[r²SCAN+SOC] Bi1 In2 Te4 in P4/nnc (remark: The undoped crystal's own electrons and holes change the coefficient by 10 μV/K or more up to 10¹⁸ per cm³ at 900 K, and the second set's often at heavier doping and lower temperature too. Those values hang on the gap, and on giving electrons and holes the same relaxation time. r2SCAN usually makes a gap too narrow. HSE06 gives these bands a gap of 1.17 eV): intrinsic thermopower at 600 K with a scattering rate proportional to the density of states = 798 uV/K, intrinsic thermopower at 900 K with a scattering rate proportional to the density of states = 515 uV/K
[r²SCAN+SOC] As4 Se8 Si1 in F-43m (remark: The undoped crystal's own electrons and holes change the coefficient by 10 μV/K or more up to 10¹⁸ per cm³ at 600 K and up to 10¹⁹ at 900 K, and the second set's often at heavier doping and lower temperature too. Those values, of which some even have their sign reversed, hang on the gap, and on giving electrons and holes the same relaxation time. r2SCAN usually makes a gap too narrow. HSE06 gives these bands a gap of 0.98 eV): intrinsic thermopower at 600 K with a scattering rate proportional to the density of states = -545 uV/K, intrinsic thermopower at 900 K with a scattering rate proportional to the density of states = -375 uV/K
[r²SCAN+SOC] Bi4 S7 Sn1 in P-3m1 (remark: The undoped crystal's own electrons and holes change the coefficient by 10 μV/K or more up to 10¹⁸ per cm³ at 300 K, up to 10²⁰ at 600 K and up to 10²⁰ at 900 K, and the second set's often at heavier doping and lower temperature too. Those values, of which some even have their sign reversed, hang on the gap, and on giving electrons and holes the same relaxation time. r2SCAN usually makes a gap too narrow. HSE06 gives these bands a gap of 0.50 eV): intrinsic thermopower at 300 K with a scattering rate proportional to the density of states = -431 uV/K, intrinsic thermopower at 600 K with a scattering rate proportional to the density of states = -212 uV/K, intrinsic thermopower at 900 K with a scattering rate proportional to the density of states = -137 uV/K
[HSE06+SOC] Cu2 Ge1 S1 Te3 Zn1 in Cm: intrinsic thermopower at 300 K with a scattering rate proportional to the density of states = -366 uV/K, intrinsic thermopower at 600 K with a scattering rate proportional to the density of states = -259 uV/K, intrinsic thermopower at 900 K with a scattering rate proportional to the density of states = -198 uV/K
[r²SCAN+SOC] Al2Te5 in I4/m (remark: The undoped crystal's own electrons and holes change the coefficient by 10 μV/K or more up to 10¹⁸ per cm³ at 900 K, and the second set's often at heavier doping and lower temperature too. Those values hang on the gap, and on giving electrons and holes the same relaxation time. r2SCAN usually makes a gap too narrow. HSE06 gives these bands a gap of 1.58 eV): intrinsic thermopower at 900 K with a scattering rate proportional to the density of states = -549 uV/K
[r²SCAN+SOC] molybdenum dinitride in P-6m2 (remark: The undoped crystal's own electrons and holes change the coefficient by 10 μV/K or more up to 10¹⁸ per cm³ at 900 K, and the second set's often at heavier doping and lower temperature too. Those values hang on the gap, and on giving electrons and holes the same relaxation time. r2SCAN usually makes a gap too narrow. HSE06 gives these bands a gap of 1.17 eV): intrinsic thermopower at 600 K with a scattering rate proportional to the density of states = 707 uV/K, intrinsic thermopower at 900 K with a scattering rate proportional to the density of states = 503 uV/K
[r²SCAN+SOC] tricadmium tellurate in R-3 (remark: The undoped crystal's own electrons and holes change the coefficient by 10 μV/K or more up to 10¹⁸ per cm³ at 900 K, and the second set's often at heavier doping and lower temperature too. Those values hang on the gap, and on giving electrons and holes the same relaxation time. r2SCAN usually makes a gap too narrow. HSE06 gives these bands a gap of 2.44 eV): intrinsic thermopower at 900 K with a scattering rate proportional to the density of states = -698 uV/K
[HSE06+SOC] Bi2 Se5 Sn2 in P-3m1: intrinsic thermopower at 300 K with a scattering rate proportional to the density of states = -214 uV/K, intrinsic thermopower at 600 K with a scattering rate proportional to the density of states = -106 uV/K, intrinsic thermopower at 900 K with a scattering rate proportional to the density of states = -89 uV/K